Calculated properties

At the ωB97M-V/SMD//B3LYP-D4 level, the third transition state in the aqueous cleavage of the Ge-N bond of GeF3-NH2 (a cluster model of the oxidised surface of a nitride of Ge) by F⁻ (3 further explicit waters, etchant at 1 mol/L, associative path; at this point: 2 H transfers) shows a Wiberg index of the scissile Ge–N bond to the leaving group of 0.69, an intrinsic atomic orbital partial charge on the central germanium atom of 1.83 e and a partial charge on the leaving nitrogen from intrinsic atomic orbital analysis of -0.87 e. According to ωB97M-V/SMD//B3LYP-D4, the second transition state in the aqueous cleavage of the Ge-N bond of GeF3-NHGe(OH)3 (a cluster model of the oxidised surface of a nitride of Ge) by HF2⁻ (3 further explicit waters, etchant at 1 mol/L, associative path; at this point: 3 H transfers) has a Wiberg index of the scissile Ge–N bond to the leaving group of 0.82, an intrinsic atomic orbital partial charge on the central germanium atom of 1.82 e and a partial charge on the leaving nitrogen from intrinsic atomic orbital analysis of -1.10 e.